Simulation summary

| Crystal | Case | Theory | Remark | Result |
|---|---|---|---|---|
| a-Si3N4 with an areal density of 4.3 per nm² for NH2 and 4.3 per nm² for NH | reaction W(CO)6 → WC6O6* (in which the surface's Si-N bond parts), 1.16 nm² cell, gas at 10 Pa | transition-state theory on HSE06-D3(BJ)//r2SCAN+rVV10 | r2SCAN+rVV10 missed its lab check on sticking probabilities; its edge-sharing tetrahedra may be unusually reactive; one patch of a glass that a learned potential made; the product can fall back, so it assumes a further step that takes 1 s; the slab has a lower form | log10(r_net / s⁻¹) per site at 150 °C, competing reactions neglected -8.3; log10(r_net / s⁻¹) per site at 250 °C, competing reactions neglected -7.0; log10(r_net / s⁻¹) per site at 350 °C, competing reactions neglected -6.2; log10(r_net / s⁻¹) per site at 450 °C, competing reactions neglected -6.7 |
| Cl-covered α-cristobalite SiO2(101) (Cl coverage 4.9 nm⁻²) | reaction Cl* + BuSH → SBu* + HCl (BuSH = butanethiol), 1.63 nm² cell, gas at 10 Pa | transition-state theory on HSE06-D3(BJ)//r2SCAN+rVV10 | r2SCAN+rVV10 missed its lab check on sticking probabilities | log10(r_net / s⁻¹) per site at 150 °C, competing reactions neglected -13.5; log10(r_net / s⁻¹) per site at 250 °C, competing reactions neglected -11.1; log10(r_net / s⁻¹) per site at 350 °C, competing reactions neglected -9.5; log10(r_net / s⁻¹) per site at 450 °C, competing reactions neglected -8.3 |
| pristine Mo(110) | reaction Mo(CO)6 → Mo(CO)5* + CO* at a full inhibitor layer of acetylacetone (enol) (bound by Hacac → C5H7O2* + ½ H2; 3.3 per nm²), 1.54 nm² cell, gas at 10 Pa | transition-state theory on optB88-vdW//r2SCAN+rVV10 | not checked against measurements; a by-product's leaving isn't counted; from a constrained structure, not a true saddle; the product can fall back, so it assumes a further step that takes 1 s; with estimated vibrations | log10(r_net / s⁻¹) per site at 150 °C, competing reactions neglected -19.5; log10(r_net / s⁻¹) per site at 250 °C, competing reactions neglected -18.7; log10(r_net / s⁻¹) per site at 350 °C, competing reactions neglected -18.1 |
| pristine Ru(0001) | reaction HexSH → C6H13S* + H* (HexSH = hexanethiol), 1.01 nm² cell, gas at 10 Pa | transition-state theory on r2SCAN+rVV10 | this method missed its lab check on sticking probabilities; an upper limit; no saddle was found | log10(r_net / s⁻¹) per site at 150 °C, competing reactions neglected 4.4; log10(r_net / s⁻¹) per site at 250 °C, competing reactions neglected 4.3; log10(r_net / s⁻¹) per site at 350 °C, competing reactions neglected 4.3; log10(r_net / s⁻¹) per site at 450 °C, competing reactions neglected 4.3 |
| amorphous Al2O3 with 7.2×10¹⁴ OH/cm² | reaction Ru(dmbd)(CO)3 → Ru(dmbd)(CO)2* + CO (Ru(dmbd)(CO)3 = tricarbonyl(2,3-dimethylbutadiene)ruthenium), 1.11 nm² cell, gas at 10 Pa | transition-state theory on HSE06-D3(BJ)//r2SCAN+rVV10 | r2SCAN+rVV10 missed its lab check on sticking probabilities; one patch of a glass that a learned potential made; the slab has a lower form | log10(r_net / s⁻¹) per site at 150 °C, competing reactions neglected -9.4; log10(r_net / s⁻¹) per site at 250 °C, competing reactions neglected -7.9; log10(r_net / s⁻¹) per site at 350 °C, competing reactions neglected -6.9; log10(r_net / s⁻¹) per site at 450 °C, competing reactions neglected -6.1 |
| amorphous HfO2 with 6.7×10¹⁴ OH/cm² | reaction C11H19O2* + H* → Hthd at a full inhibitor layer of 2,2,6,6-tetramethyl-3,5-heptanedione (enol) (bound by Hthd + OH* → C11H19O2* + H2O; 1.7 per nm²), 1.19 nm² cell | transition-state theory on r2SCAN+rVV10 | this method missed its lab check on layers' densities and losses; one patch of a glass that a learned potential made | log10(r_net / s⁻¹) per site at 150 °C, competing reactions neglected -4.2; log10(r_net / s⁻¹) per site at 250 °C, competing reactions neglected 0.2; log10(r_net / s⁻¹) per site at 350 °C, competing reactions neglected 2.9; log10(r_net / s⁻¹) per site at 450 °C, competing reactions neglected 4.4 |
| pristine Cu(111) | reaction MoCl5 → MoCl4* + Cl*, 0.88 nm² cell, gas at 10 Pa | transition-state theory on rev-vdW-DF2//r2SCAN+rVV10 | this method missed its lab check on sticking probabilities; the product can fall back, so it assumes a further step that takes 1 s | log10(r_net / s⁻¹) per site at 150 °C, competing reactions neglected 2.1; log10(r_net / s⁻¹) per site at 250 °C, competing reactions neglected 1.7; log10(r_net / s⁻¹) per site at 350 °C, competing reactions neglected 1.4; log10(r_net / s⁻¹) per site at 450 °C, competing reactions neglected 1.2 |
| pristine W(110) | reaction Mo(CO)6 → Mo(CO)5* + CO* at a full inhibitor layer of acetylacetone (enol) (bound by Hacac → C5H7O2* + ½ H2; 2.7 per nm²), less one molecule per cell,, 1.48 nm² cell, gas at 10 Pa | transition-state theory on r2SCAN+rVV10 | not checked against measurements; the product can fall back, so it assumes a further step that takes 1 s; with estimated vibrations | log10(r_net / s⁻¹) per site at 150 °C, competing reactions neglected -5.8; log10(r_net / s⁻¹) per site at 250 °C, competing reactions neglected -4.7; log10(r_net / s⁻¹) per site at 350 °C, competing reactions neglected -4.0 |